* the aqueous equilibrium [WO4]²⁻ + H2O2 ⇌ [WO3(O2)]²⁻ + H2O, ligand, in any protonation state: peroxide: ωB97M-V/SMD//B3LYP-D4 with 12 explicit outer waters plus a DLPNO-CCSD(T) correction found without them (remark: not checked against measurements, and ωB97M-V/SMD's mean absolute error on binding constants is 1.8 log units) log10 of the equilibrium constant at 25 °C 2.9
* association equilibrium [MoO4]²⁻ + H3PO4 ⇄ [MoO2(PO4)(OH)(H2O)]²⁻ in aqueous medium, ligand, in any protonation state: phosphate: LC-ωPBE-D3(BJ)/SMD//B3LYP-D4 with no outer waters (remark: not checked against measurements, and ωB97M-V/SMD's mean absolute error on binding constants is 8.1 log units) log10 of the equilibrium constant at 25 °C 7.0
* the aqueous equilibrium [MoO3(OH)]⁻ + C6H6O ⇌ [MoO3(C6H5O)]⁻ + H2O, ligand, in any protonation state: phenolate: ωB97M-V/SMD//B3LYP-D4 with no outer waters (remark: not checked against measurements, and ωB97M-V/SMD's mean absolute error on binding constants is 8.1 log units) log10 of the equilibrium constant at 25 °C -2.4, standard Gibbs energy of reaction at 25 °C 13.6 kJ/mol
* ligand exchange [WO2(OH)2(H2O)2] + C2H6O2 → [WO2(C2H5O2)(OH)(H2O)] + 2 H2O in water, ligand, in any protonation state: ethylene glycol: r2SCAN-D4/SMD//B3LYP-D4 with no outer waters (remark: not checked against measurements, and ωB97M-V/SMD's mean absolute error on binding constants is 8.1 log units) log10 of the equilibrium constant at 25 °C 3.0
* the aqueous equilibrium [Hf(OH)2(H2O)6]²⁺ + H2O2 ⇌ [Hf(HO2)(OH)(H2O)5]²⁺ + 2 H2O, ligand, in any protonation state: peroxide: PBE0-D3(BJ)/SMD//B3LYP-D4 with 12 explicit outer waters (remark: not checked against measurements, and ωB97M-V/SMD's mean absolute error on binding constants is 1.8 log units) log10 of the equilibrium constant at 25 °C 6.0
* association equilibrium [MoO2F4]²⁻ + HF ⇄ [MoOF5(OH)]²⁻ in aqueous medium: PBE0-D3(BJ)/SMD//B3LYP-D4 with 12 explicit outer waters (remark: not checked against measurements, and ωB97M-V/SMD's mean absolute error on binding constants is 1.8 log units) log10 of the equilibrium constant at 25 °C -18.3
* [TiF3(OH)(H2O)2](aq) + HF(aq) = [TiF4(H2O)2](aq) + H2O: PBE0-D3(BJ)/SMD//B3LYP-D4 with 12 explicit outer waters (remark: not checked against measurements, and ωB97M-V/SMD's mean absolute error on binding constants is 1.8 log units) log10 of the equilibrium constant at 25 °C 4.8
* the aqueous equilibrium [Zr(OH)2(H2O)6]²⁺ + C2H4O2 ⇌ [Zr(C2H3O2)(OH)(H2O)6]²⁺ + H2O, ligand, in any protonation state: acetate: LC-ωPBE-D3(BJ)/SMD//B3LYP-D4 with no outer waters (remark: not checked against measurements, and ωB97M-V/SMD's mean absolute error on binding constants is 8.1 log units) log10 of the equilibrium constant at 25 °C 1.9